* Ge₆Si₅Sn [C2, no. 5], -1% equibiaxial strain in (010): PET-MAD-S 1.6 (machine-learned potential) volume 22 A^3/atom
* AuPt [P6̄m2, no. 187], uniaxially strained by -1% along [0001]: PET-OMat-S (machine-learned potential) volume 17 A^3/atom